Calculations on hexagonal Nb4GeSiN2 (P-6m2, hexagonal) with GGA-PBEsol yield an elastic constant C33 of 303.4 GPa, an elastic constant C44 of 166.4 GPa, a Poisson's ratio (Voigt–Reuss–Hill average) of 0.329, a polycrystalline longitudinal sound velocity of 6.605 km/s, a transverse acoustic velocity vT in polycrystalline form of 3.333 km/s and a Debye temperature ΘD from the average sound velocity of 465.7 K.

Calculations on trigonal Pb2AlYMg (P3m1, trigonal) with HSE06 hybrid DFT yield an elastic constant C33 of 91.64 GPa, an elastic constant C44 of 30.35 GPa, a Poisson's ratio (Voigt–Reuss–Hill average) of 0.273, a polycrystalline longitudinal sound velocity of 3.639 km/s, a transverse acoustic velocity vT in polycrystalline form of 2.032 km/s and a Debye temperature ΘD from the average sound velocity of 224.1 K.

With HSE06 hybrid DFT, we obtain for MgZr2Zn (P4/mmm) an elastic constant C33 of 88.94 GPa, an elastic constant C44 of 71.23 GPa, a Poisson's ratio (Voigt–Reuss–Hill average) of 0.364, a polycrystalline longitudinal sound velocity of 4.589 km/s, a transverse acoustic velocity vT in polycrystalline form of 2.124 km/s and a Debye temperature ΘD from the average sound velocity of 262.2 K.

With GGA-PBEsol, we obtain for tetragonal Cu2PtHf3 (P4/mmm, tetragonal) an elastic constant C33 of 186.8 GPa, an elastic constant C44 of 54.48 GPa, a polarization-averaged intraband plasma energy of 3.721 eV, an in-plane Drude plasma frequency of 3.941 eV, an intraband plasma frequency ωp (E ∥ c) of 3.236 eV and a mean ρ0 × λ over crystal directions of 12.03 10⁻¹⁶ Ω m².

With GGA-PBEsol, we obtain for rhombohedral CaSrNI (R-3m, rhombohedral) an elastic constant C33 of 92.12 GPa, an elastic constant C44 of 27.33 GPa, a Poisson's ratio (Voigt–Reuss–Hill average) of 0.248, a polycrystalline longitudinal sound velocity of 4.446 km/s, a transverse acoustic velocity vT in polycrystalline form of 2.574 km/s and a Debye temperature ΘD from the average sound velocity of 295.0 K.

Calculations on trigonal WTaSSe3 (P3m1, trigonal) with HSE06+D3(BJ) yield an elastic constant C33 of 91.36 GPa, an elastic constant C44 of 21.79 GPa and a Poisson's ratio (Voigt–Reuss–Hill average) of 0.226.

Calculations on rhombohedral BiSn2SbSe5 (R3m, rhombohedral) with rVV10 yield an elastic constant C33 of 40.72 GPa, an elastic constant C44 of 8.73 GPa and a Poisson's ratio (Voigt–Reuss–Hill average) of 0.343.

With GGA-PBEsol, we obtain for rhombohedral RhNaBr6 (R-3, rhombohedral) an elastic constant C33 of 42.39 GPa, an elastic constant C44 of 5.82 GPa, a Poisson's ratio (Voigt–Reuss–Hill average) of 0.361, a polycrystalline longitudinal sound velocity of 2.522 km/s, a transverse acoustic velocity vT in polycrystalline form of 1.177 km/s and a Debye temperature ΘD from the average sound velocity of 132.6 K.

Calculations on tetragonal Zn3IrTi4 (P4/mmm, tetragonal) with HSE06 hybrid DFT yield an elastic constant C33 of 185.7 GPa, an elastic constant C44 of 69.38 GPa, a Poisson's ratio (Voigt–Reuss–Hill average) of 0.342, a polycrystalline longitudinal sound velocity of 5.285 km/s, a transverse acoustic velocity vT in polycrystalline form of 2.591 km/s and a Debye temperature ΘD from the average sound velocity of 350.4 K.

Calculations on trigonal Al2RuTi3N2 (P3m1, trigonal) with GGA-PBEsol yield an elastic constant C33 of 301.6 GPa, an elastic constant C44 of 105.3 GPa, a Poisson's ratio (Voigt–Reuss–Hill average) of 0.249, a polycrystalline longitudinal sound velocity of 7.484 km/s, a transverse acoustic velocity vT in polycrystalline form of 4.324 km/s and a Debye temperature ΘD from the average sound velocity of 609.1 K.

Calculations on rhombohedral InAg2NaCl6 (R3, rhombohedral) with WC yield an elastic constant C33 of 37.71 GPa, an elastic constant C44 of 7.76 GPa, a Poisson's ratio (Voigt–Reuss–Hill average) of 0.408, a polycrystalline longitudinal sound velocity of 3.402 km/s, a transverse acoustic velocity vT in polycrystalline form of 1.341 km/s and a Debye temperature ΘD from the average sound velocity of 157.8 K.

Calculations on Ca2Pt3Cu (R-3m) with HSE06 hybrid DFT yield an elastic constant C33 of 199.4 GPa, an elastic constant C44 of 39.33 GPa, a Poisson's ratio (Voigt–Reuss–Hill average) of 0.312, a polycrystalline longitudinal sound velocity of 4.134 km/s, a transverse acoustic velocity vT in polycrystalline form of 2.161 km/s and a Debye temperature ΘD from the average sound velocity of 273.5 K.